Calculated properties

[PBE] CdSe (P63/mmc): energy relative to the wurtzite structure = 176.3 meV/atom
[PBE+D3] zinc blende boron phosphide: energy relative to the wurtzite structure = -13.40 meV/atom